Task: estimate the r2SCAN+rVV10 result for zincblende Zn0.67Mg0.33O with 2.08% Ge and 2.08% charge-compensating vacancies on the cation sublattice (no applied stress, one SQS realization with cell contents Zn30Mg16GeO48).
Answer: effective coordination number of Zn 3.9, average bond distance of Zn to its bonded neighbors 1.968 Å, effective coordination number of Mg 4.0, average bond distance of Mg to its bonded neighbors 1.956 Å, effective coordination number of Ge 4.0 and average bond distance of Ge to its bonded neighbors 1.772 Å

Q: What does r2SCAN+rVV10 give for wurtzite ZnO containing 33.3 at.% beryllium relative to total cations (no applied stress, one SQS realization with cell contents Zn32Be16O48)?
A: The effective coordination number of Zn is 4.0, the average bond distance of Zn to its bonded neighbors is 1.956 Å, the effective coordination number of Be is 3.8, the average bond distance of Be to its bonded neighbors is 1.675 Å, the effective coordination number of O is 3.3 and the average bond distance of O to its bonded neighbors is 1.803 Å.

Task: estimate the r2SCAN+rVV10 result for Zn0.67Mg0.33O in the NaCl (B1) structure containing 16.7% beryllium on the metal sites (no applied stress, one SQS realization with cell contents Zn24Mg16Be8O48).
Answer: effective coordination number of Zn 5.6, average bond distance of Zn to its bonded neighbors 2.107 Å, effective coordination number of Mg 5.8, average bond distance of Mg to its bonded neighbors 2.090 Å, effective coordination number of Be 3.0 and average bond distance of Be to its bonded neighbors 1.597 Å

Q: What does r2SCAN+rVV10 give for wurtzite ZnO containing 41.7 at.% magnesium relative to total cations (no applied stress, one SQS realization with cell contents Zn28Mg20O48)?
A: The effective coordination number of Zn is 4.0, the average bond distance of Zn to its bonded neighbors is 1.972 Å, the effective coordination number of Mg is 4.0, the average bond distance of Mg to its bonded neighbors is 1.961 Å, the effective coordination number of O is 4.0 and the average bond distance of O to its bonded neighbors is 1.968 Å.